At the r²SCAN+rVV10 level, CrFe3As3 (Cmcm) shows a density of 7.03 g/cm³, an energy above competing phases of 113 meV/atom, a cohesive energy of 4.04 eV/atom and a states at Fermi level of 0.51 per eV per atom.

According to r²SCAN+U+rVV10, CrSbF<sub>10</sub> (P2<sub>1</sub>/c, monoclinic) has a density of 3.91 g/cm³ and an energy above competing phases of -19 meV/atom.

At the DFT (r2SCAN) level, cubic Ca1 H6 Pt1 (#216) shows a density of 4.48 g/cm³ and a cohesive energy of 3.20 eV/atom.

According to DFT (r2SCAN), MoBe3 (Pm-3m) has a density of 5.09 g/cm³, a cohesive energy of 4.48 eV/atom and a states at Fermi level of 0.176 per eV per atom.

At the r²SCAN+rVV10 level, Cu<sub>2</sub>Ga<sub>2</sub>TaSe<sub>5</sub> (P1, triclinic) shows a density of 6.62 g/cm³, an energy above competing phases of 106 meV/atom, a cohesive energy of 4.15 eV/atom and a states at Fermi level of 0.11 per eV per atom.

At the DFT (r2SCAN) level, Sc<sub>4</sub>Si<sub>3</sub> (I-43d, cubic) shows a density of 3.19 g/cm³, a cohesive energy of 5.07 eV/atom and a states at Fermi level of 0.13 per eV per atom.

According to r²SCAN+U, Ni2V2O7 (P21/c) has a density of 4.40 g/cm³ and an energy above competing phases of -5 meV/atom.

According to DFT (r2SCAN), SrPrFe<sub>2</sub>O<sub>5</sub>F (Imm2, orthorhombic) has a density of 6.00 g/cm³ and an energy above competing phases of 55 meV/atom.

According to DFT (r2SCAN), Fe<sub>4</sub>In<sub>2</sub>O<sub>9</sub> (P-3c1, trigonal) has a density of 6.03 g/cm³, an energy above competing phases of 74 meV/atom and a cohesive energy of 4.94 eV/atom.

At the DFT (r2SCAN) level, Na<sub>3</sub>TbHfO<sub>5</sub> (P2/c, monoclinic) shows a density of 6.28 g/cm³ and an energy above competing phases of 16 meV/atom.

According to r²SCAN+U+rVV10, Co<sub>2</sub>In<sub>2</sub>ZrTeO<sub>10</sub> (P2<sub>1</sub>, monoclinic) has a density of 6.53 g/cm³.

At the DFT (r2SCAN) level, Tc5RuSb (P21/m) shows a density of 11.35 g/cm³, an energy above competing phases of 119 meV/atom, a cohesive energy of 5.69 eV/atom and a states at Fermi level of 1.03 per eV per atom.

At the r²SCAN+rVV10 level, CsBaBi (Pnma, orthorhombic) shows a density of 5.38 g/cm³, an energy above competing phases of -40 meV/atom and a cohesive energy of 2.78 eV/atom.

According to r²SCAN+U, MnAlZrO<sub>5</sub> (Cc, monoclinic) has a density of 5.12 g/cm³, an energy above competing phases of 63 meV/atom and a states at Fermi level of 0.04 per eV per atom.

According to DFT (r2SCAN), Ba<sub>3</sub>Mo<sub>2</sub>As<sub>4</sub> (C2/c, monoclinic) has a density of 5.54 g/cm³, an energy above competing phases of 174 meV/atom and a cohesive energy of 4.01 eV/atom.

According to r²SCAN+rVV10, CuPt3CrS5 (P-1) has a density of 8.14 g/cm³, an energy above competing phases of 36 meV/atom, a cohesive energy of 4.76 eV/atom and a states at Fermi level of 0.12 per eV per atom.

According to DFT (r2SCAN), Mg<sub>5</sub>Fe<sub>3</sub>H<sub>20</sub> (I-4m2, tetragonal) has a density of 2.63 g/cm³, an energy above competing phases of 45 meV/atom and a cohesive energy of 2.69 eV/atom.

At the r²SCAN+U level, Fe<sub>2</sub>MoO<sub>6</sub> (C2/c, monoclinic) shows a density of 4.25 g/cm³.

According to r²SCAN+rVV10, Mg2NiP2 (P-3m1) has a density of 3.36 g/cm³, an energy above competing phases of 132 meV/atom, a cohesive energy of 3.71 eV/atom and a states at Fermi level of 0.24 per eV per atom.

According to DFT (r2SCAN), Nb<sub>5</sub>GaSb<sub>2</sub> (I4/mcm, tetragonal) has a density of 8.84 g/cm³, an energy above competing phases of 9 meV/atom, a cohesive energy of 5.40 eV/atom and a states at Fermi level of 0.45 per eV per atom.

At the r²SCAN+rVV10 level, Y<sub>2</sub>Ni<sub>2</sub>S<sub>5</sub> (Cmcm, orthorhombic) shows a density of 4.40 g/cm³, an energy above competing phases of 122 meV/atom and a cohesive energy of 5.22 eV/atom.

According to DFT (r2SCAN), Ti<sub>2</sub>NiGe<sub>2</sub> (P2<sub>1</sub>/m, monoclinic) has a density of 6.76 g/cm³, an energy above competing phases of 139 meV/atom, a cohesive energy of 4.93 eV/atom and a states at Fermi level of 0.59 per eV per atom.

According to DFT (r2SCAN), TiNbVIn (F-43m) has a density of 7.22 g/cm³, an energy above competing phases of 18 meV/atom, a cohesive energy of 4.70 eV/atom and a states at Fermi level of 0.35 per eV per atom.

According to r²SCAN+rVV10, YRu3P4 (P21/c) (no spin) has a density of 7.06 g/cm³, a cohesive energy of 5.73 eV/atom and a states at Fermi level of 0.296 per eV per atom.

According to DFT (r2SCAN), NaRuO<sub>3</sub> (Imma, orthorhombic) has a density of 5.31 g/cm³, an energy above competing phases of 42 meV/atom and a cohesive energy of 4.55 eV/atom.

According to r²SCAN+U, MnSi<sub>2</sub>B<sub>2</sub>O<sub>8</sub> (Pnma, orthorhombic) has a density of 3.32 g/cm³ and an energy above competing phases of 31 meV/atom.

At the DFT (r2SCAN) level, MgMo2O7 (R-3) shows a density of 2.87 g/cm³, an energy above competing phases of 15 meV/atom and a cohesive energy of 5.59 eV/atom.

At the r²SCAN+rVV10 level, ZrRuP<sub>2</sub> (Pbcm, orthorhombic) shows a density of 6.57 g/cm³, an energy above competing phases of 165 meV/atom, a cohesive energy of 5.90 eV/atom and a states at Fermi level of 0.48 per eV per atom.

According to r²SCAN+rVV10, SO (P212121) has a density of 2.09 g/cm³, an energy above competing phases of 16 meV/atom and a cohesive energy of 3.75 eV/atom.

According to DFT (r2SCAN), Nb<sub>5</sub>Fe<sub>4</sub>Pd (C2/m, monoclinic) has a density of 8.69 g/cm³, an energy above competing phases of 46 meV/atom, a cohesive energy of 5.54 eV/atom and a states at Fermi level of 0.80 per eV per atom.

According to DFT (r2SCAN), Sr<sub>4</sub>O<sub>2</sub>(SO<sub>4</sub>)S (P2<sub>1</sub>, monoclinic) has a density of 3.80 g/cm³, an energy above competing phases of 136 meV/atom and a cohesive energy of 4.99 eV/atom.

At the DFT (r2SCAN) level, CaIr<sub>2</sub>O<sub>5</sub> (C2/m, monoclinic) shows a density of 9.11 g/cm³, an energy above competing phases of 156 meV/atom, a cohesive energy of 5.20 eV/atom and a states at Fermi level of 0.35 per eV per atom.